Computed values

## Ge(111), with one H on each top Ge atom, etch step (*Ge)GeHF2 + HF(g) + H2O(g) → *GeH + GeHF3(g) + H2O(g) (HF breaking the last Ge-Ge back bond, with H2O as the proton's relay), 1.25 nm² cell
transition-state theory on rev-vdW-DF2//r²SCAN+rVV10 results
remark: r2SCAN+rVV10 missed its lab check on barriers; a lower path may exist
log10 of the rate constant in s⁻¹ for reaction from the adsorbed state at 25 °C: -13.4
log10 of the rate constant in s⁻¹ for reaction from the adsorbed state at 250 °C: -2.6
log10 of the rate constant in s⁻¹ for reaction from the adsorbed state at 600 °C: 3.2

## Si(100)-(2×1), with one OH and one H on each dimer, and every OH on the same side of the row, reaction O-H* + ZrCp(NMe2)3 → O-Zr(C5H5)(NMe2)2* + HNMe2 (first ligand exchange), 1.18 nm² cell
transition-state theory on rev-vdW-DF2//r²SCAN+rVV10 results
remark: r2SCAN+rVV10 missed its lab check on barriers; a barrierless path may exist; the saddle may be that of another motion
log10 of the rate constant of crossing the barrier from an intermediate in s⁻¹, 100 °C: 11.3
log10 of the rate constant of crossing the barrier from an intermediate in s⁻¹, 200 °C: 11.6
log10 of the rate constant of crossing the barrier from an intermediate in s⁻¹, 300 °C: 11.8
log10 of the rate constant of crossing the barrier from an intermediate in s⁻¹, 400 °C: 11.9